formula, symmetry, system, expt., functional, remark, γ_surf [J/m²]
W2Mo (100), "C2/m, no. 12", slab thickness = 4.8 Å, -, EAM (force field), -, 2.7
GaAl2P3 (11-20), "P3m1, no. 156", slab thickness = 5.8 Å, -, PET-MAD-S 1.6+D3(BJ) (machine-learned potential), -, 1.2
Pb2SnSe2Te, Imm2, "(010) surface, 9.3 Å film", -, PBEsol, -, 0.2
Ta2WCo9 (0001), "R-3m, no. 166", slab thickness = 18.4 Å, -, PBEsol, -, 3.2
wurtzite ZnTe (10-10), "P63mc, no. 186", slab thickness = 11.1 Å, "ZnTe (F-43m): surface energy 0.56 J/m² ((110) face, fracture energy, fracture experiments)", PET-OMat-S (machine-learned potential), -, 0.2
Pt3Ni4 (100), "C2/m, no. 12", slab thickness = 5.3 Å, -, PBE, -, 2.1
TaMo5, Cmmm, "(010) surface, 20.2 Å film", -, MACE-MPA-0 (machine-learned potential), -, 2.9
ordered Cd0.5Zn0.5O (11-20), "P3m1, no. 156", slab thickness = 8.4 Å, -, MACE-MPA-0 (machine-learned potential), -, 0.6
MoPt2-type VPt2 (010), -, slab thickness = 5.7 Å, -, PBEsol, doubtful: it includes the strain energy of another functional's geometry, 3.1
CrB-type ZrSi (010), -, slab thickness = 19.8 Å, -, PBE, doubtful: it includes the strain energy of another functional's geometry, 2.0
fluorite-type PtSn2 (111), -, slab thickness = 7.4 Å, -, AM05, doubtful: it includes the strain energy of another functional's geometry, 0.6
CoNiSi4 (100), "C2/m, no. 12", slab thickness = 6.2 Å, -, PBEsol, -, 1.5
ordered Hf0.5Ti0.5O2 (010), "Pc, no. 7", slab thickness = 10.5 Å, -, PET-OMat-S (machine-learned potential), -, 0.7
InSc2N3 (010), "Immm, no. 71", slab thickness = 9.1 Å, -, LDA, -, 1.3
half-Heusler TiNiSn, F-43m, "(110) surface, 10.4 Å film", -, PBEsol, -, 2.1
ScIn2N3 (100), "Cmc21, no. 36", slab thickness = 5.3 Å, -, PBE, -, 1.3
InGaAlAs3 (100), "Imm2, no. 44", slab thickness = 8.2 Å, -, LDA, doubtful: it includes the strain energy of another functional's geometry, 0.8
AuAg3 (11-20), "R-3m, no. 166", slab thickness = 8.6 Å, -, EAM (force field), -, 1.1
Ag3Cd (100), "Pnnm, no. 58", slab thickness = 7.5 Å, -, PBEsol, -, 1.0
HP3-SiS2 (110), -, slab thickness = 9.7 Å, -, PBE, doubtful: it includes the strain energy of another functional's geometry, 0.6
MgSnBi2 (11-20), "R3m, no. 160", slab thickness = 9.7 Å, -, PBE, -, 0.3
MgGeO3 ilmenite (0001), -, slab thickness = 18.6 Å, -, rigid-ion Morse (force field), -, 1.2
LiCoAs (100), "P4/nmm, no. 129", slab thickness = 9.4 Å, -, r²SCAN, doubtful: it includes the strain energy of another functional's geometry, 1.2
TiNbSiGe (010), "Cm, no. 8", slab thickness = 3.6 Å, -, revPBE, doubtful: it includes the strain energy of another functional's geometry, 1.5